[revPBE] tetragonal Hf2ZrTiO8 (hafnium zirconium titanium oxide) (space group I-4) (remark: doubtful: it includes the strain energy of another functional's geometry): energy relative to the composition-weighted average of HfZrO4 and HfTiO4 in their I41/a forms = 3.594 meV atom⁻¹